{"formula": "Bi₂Sr₂O₂Te₃", "sg": "#12", "xc": "r²SCAN", "density [g/cm³]": 6.48, "energy above competing phases [meV/atom]": -32, "cohesive energy [eV/atom]": 3.81}